Crystal	Symmetry	Case	Functional	Remark	Result
ordered Sn0.25Si0.25Ge0.5	Cm, monoclinic	-3% biaxial strain in the (100) plane, other dimensions held	GFN1-xTB (tight binding)	-	elastic strain energy 24.85 meV/atom; average in-plane stress (tensile positive) -5.564 GPa
MoSSe	-	2D sheet, +2% biaxial strain in its plane	SevenNet-0 (machine-learned potential)	-	elastic strain energy 10.40 meV/atom; average in-plane stress (tensile positive) 2.599 N/m
spinel Si3N4	-	+1.6% biaxial strain in the (110) plane	PET-OMAD-S (machine-learned potential)	-	elastic strain energy 9.814 meV/atom; average in-plane stress (tensile positive) 11.46 GPa
NbMo3C2N2	P3m1	+1.2% biaxial strain in the (0001) plane	PET-MAD-S 1.6 (machine-learned potential)	-	elastic strain energy 4.736 meV/atom; average in-plane stress (tensile positive) 5.930 GPa
MgZn2O3	Cc, monoclinic	-1.5% uniaxial strain along [001]	rigid-ion Morse (force field)	-	elastic strain energy 0.766 meV/atom; tension-positive uniaxial stress -1.380 GPa
hexagonal-diamond Ge	P63/mmc	+3.6% biaxial strain in the (10-10) plane, other dimensions held	HSE06	doubtful: it includes the strain energy of another functional's geometry	elastic strain energy 32.06 meV/atom
TiO2-II	Pbcn, orthorhombic	+1.5% biaxial strain in the (100) plane	Buckingham (force field)	-	elastic strain energy 3.482 meV/atom; average in-plane stress (tensile positive) 3.680 GPa
ordered CrI0.5Br2.5	-	2D sheet, +2% biaxial strain in its plane	PET-OMat-S (machine-learned potential)	-	elastic strain energy 4.238 meV/atom; average in-plane stress (tensile positive) 0.706 N/m
ordered Si0.25Ge0.75	P3m1, trigonal	+1.5% biaxial strain in the (0001) plane	r2SCAN	-	elastic strain energy 5.955 meV/atom; average in-plane stress (tensile positive) 2.801 GPa
GeSi2O6	C2, monoclinic	+1.2% uniaxial strain along [001]	PBEsol	-	elastic strain energy 0.484 meV/atom; tension-positive uniaxial stress 1.052 GPa
gamma-Fe2SiO4	Fd-3m	+3% biaxial strain in the (001) plane, other dimensions held	PBE	doubtful	elastic strain energy 21.35 meV/atom
NaLiTa2O4	P-3m1, trigonal	+0.8% biaxial strain in the (0001) plane	PET-OMat-S (machine-learned potential)	-	elastic strain energy 2.081 meV/atom; average in-plane stress (tensile positive) 3.951 GPa